First-principles data

We ran r²SCAN+rVV10 on PdNiSn4 (space group R-3m) and found that its density of states within about 0.2 eV of the Fermi level is 0.367 states/eV per atom. We ran LDA on Zr6GaZn (space group P-6m2, no. 187) and found that its density of states within about 0.2 eV of the Fermi level is 1.070 states/eV per atom. When MnRuNiAl (space group F-43m, no. 216) (uniaxial strain ∥ [001]: +2.25%) is calculated with WC, the density of states within about 0.2 eV of the Fermi level is 0.680 states/eV per atom, the mean Fermi velocity is 1.538 10⁵ m/s, the spin polarisation near the Fermi level is 68.64 % and the largest spin moment on one atom is 3.040 μB. When Hf2CSn MAX phase (strained +6.75% in shear between [1-100] and [0001]) is calculated with r²SCAN+SOC, the density of states within about 0.2 eV of the Fermi level is 0.364 states/eV per atom. When CaAg3B (space group P-6m2, no. 187) is calculated with LDA (VWN), the density of states within about 0.2 eV of the Fermi level is 0.409 states/eV per atom. We ran WC+SOC on ZrAl2 (space group P6/mmm, no. 191) and found that its density of states within about 0.2 eV of the Fermi level is 0.406 states/eV per atom. We ran r²SCAN+rVV10 on Zr2SSeTe2 (space group P3m1) (-3% biaxial strain in the (0001) plane, other dimensions held) and found that its density of states within about 0.2 eV of the Fermi level is 0.216 states/eV per atom, its energy relative to the unstrained cell is 19.17 meV/atom and its mean in-plane stress, positive in tension is -3.814 GPa. When AgCuSb (space group F-43m) (-4.5% biaxial strain in the (001) plane) is calculated with HSE06, the density of states within about 0.2 eV of the Fermi level is 0.305 states/eV per atom, the mean Fermi velocity is 10.33 10⁵ m/s and the mean in-plane stress, positive in tension is -2.471 GPa. We ran PBEsol+SOC on CoRu3Ni4 (space group P4/mmm, no. 123) and found that its density of states within about 0.2 eV of the Fermi level is 1.487 states/eV per atom, its largest spin moment on one atom is 1.734 μB and its largest orbital moment on one atom, in size is 0.103 μB. We ran PBEsol on MoTaC2 (space group P6_3/mmc, no. 194) and found that its density of states within about 0.2 eV of the Fermi level is 0.447 states/eV per atom, its shear modulus (Hill average) is 212.9 GPa, its Young's modulus (Hill average) is 529.0 GPa, its elastic constant C11 is 570.1 GPa, its elastic constant C12 is 199.1 GPa and its elastic constant C13 is 191.0 GPa. When CdSn3TeSSe2 (space group Amm2, no. 38) (in the unit cell of CdZn3TeSSe2) is calculated with MGGAC, the density of states within about 0.2 eV of the Fermi level is 0.353 states/eV per atom. We ran PBEsol on YCoAl2 (space group Cmcm) (+1.5% uniaxial strain along [100]) and found that its density of states within about 0.2 eV of the Fermi level is 0.762 states/eV per atom, its energy relative to the unstrained cell is 1.187 meV/atom and its uniaxial stress, positive in tension is 1.533 GPa. When ScRhPt2 (space group P4/mmm, no. 123) (uniaxial strain ∥ [100]: -1%) is calculated with revTPSS, the density of states within about 0.2 eV of the Fermi level is 0.791 states/eV per atom, the mean Fermi velocity is 4.436 10⁵ m/s, the energy relative to the unstrained cell is 1.145 meV/atom and the uniaxial stress, positive in tension is -2.186 GPa. When MgZn5 (space group P-62m, no. 189) is calculated with PBEsol (remark: doubtful), the density of states within about 0.2 eV of the Fermi level is 0.284 states/eV per atom. When Pb5Ge2Si3 (space group R3m) (on the lattice of Sn5Ge2Si3) is calculated with LDA (remark: doubtful), the density of states within about 0.2 eV of the Fermi level is 0.339 states/eV per atom. When ScTi5 (space group P-62m, no. 189) is calculated with PBEsol, the density of states within about 0.2 eV of the Fermi level is 1.001 states/eV per atom, the shear modulus (Hill average) is 48.81 GPa, the Young's modulus (Hill average) is 126.6 GPa, the elastic constant C11 is 169.3 GPa, the elastic constant C12 is 70.31 GPa and the elastic constant C13 is 69.04 GPa. When CsCl-type PdLi is calculated with PBEsol, the density of states within about 0.2 eV of the Fermi level is 0.357 states/eV per atom, the mean Fermi velocity is 7.376 10⁵ m/s, the Drude plasma energy (mean over directions) is 7.156 eV and the resistivity times mean free path, ρλ (mean over directions) is 8.872 10⁻¹⁶ Ω m². When WC (space group Cmcm, no. 63) (in the unit cell of WB) is calculated with HSE06, the density of states within about 0.2 eV of the Fermi level is 0.312 states/eV per atom and the mean Fermi velocity is 7.823 10⁵ m/s. We ran HISS on Sc3Ir2Cu (space group P4/mmm) (remark: doubtful) and found that its density of states within about 0.2 eV of the Fermi level is 0.286 states/eV per atom. When NbPtAl2 (space group P4/mmm, no. 123) (uniaxial strain ∥ [001]: +1.5%) is calculated with PBEsol, the density of states within about 0.2 eV of the Fermi level is 0.466 states/eV per atom, the mean Fermi velocity is 4.259 10⁵ m/s and the uniaxial stress, positive in tension is 0.189 GPa. We ran LDA on La2Y2Sn2O (space group I4/mmm, no. 139) and found that its density of states within about 0.2 eV of the Fermi level is 1.033 states/eV per atom. When ZrPtGe2 (space group P4/nmm, no. 129) is calculated with LDA (VWN), the density of states within about 0.2 eV of the Fermi level is 0.521 states/eV per atom. When 2H-TaSe2 is calculated with r²SCAN+D3(BJ), the density of states within about 0.2 eV of the Fermi level is 0.782 states/eV per atom. When Ti2NbSi2 (space group P4/mbm, no. 127) (uniaxial strain ∥ [110]: -3%) is calculated with HSE06, the density of states within about 0.2 eV of the Fermi level is 0.338 states/eV per atom, the energy relative to the unstrained cell is 12.88 meV/atom and the uniaxial stress, positive in tension is -9.080 GPa. We ran WC on Pt4Pd3Al (space group I4/mmm, no. 139) and found that its density of states within about 0.2 eV of the Fermi level is 1.110 states/eV per atom. We ran PBEsol on BaSrZnSi (space group R3m, no. 160) (in the unit cell of BaSrZnAl) and found that its density of states within about 0.2 eV of the Fermi level is 0.563 states/eV per atom and its mean Fermi velocity is 2.399 10⁵ m/s. When TlIrTe2 (space group P-3m1, no. 164) is calculated with SG4, the density of states within about 0.2 eV of the Fermi level is 0.280 states/eV per atom, the mean Fermi velocity is 4.914 10⁵ m/s, the shear modulus (Hill average) is 23.38 GPa, the Young's modulus (Hill average) is 61.67 GPa, the elastic constant C11 is 101.2 GPa and the elastic constant C12 is 50.48 GPa. We ran LDA on InYScAl (space group F-43m, no. 216) and found that its density of states within about 0.2 eV of the Fermi level is 0.462 states/eV per atom, its mean Fermi velocity is 3.358 10⁵ m/s, its shear modulus (Hill average) is 28.30 GPa, its Young's modulus (Hill average) is 75.66 GPa, its elastic constant C11 is 85.99 GPa and its elastic constant C12 is 72.74 GPa. We ran r2SCAN on MoGe (space group Pm-3m, no. 221) and found that its density of states within about 0.2 eV of the Fermi level is 1.196 states/eV per atom. We ran revTPSS on TaWS3Se (space group P3m1, no. 156) and found that its density of states within about 0.2 eV of the Fermi level is 0.423 states/eV per atom. When Pt2CuZn (space group I4/mmm, no. 139) is calculated with PBEsol, the density of states within about 0.2 eV of the Fermi level is 0.366 states/eV per atom, the mean Fermi velocity is 7.708 10⁵ m/s, the shear modulus (Hill average) is 68.58 GPa, the Young's modulus (Hill average) is 185.9 GPa, the elastic constant C11 is 294.7 GPa and the elastic constant C12 is 175.5 GPa. When ZrIr2SSe5 (space group Cm, no. 8) (pressurized to 1.5 GPa) is calculated with HSE06 (remark: doubtful: the average over energy may be far from the value at the Fermi level itself, and can even change the other way), the density of states within about 0.2 eV of the Fermi level is 0.387 states/eV per atom.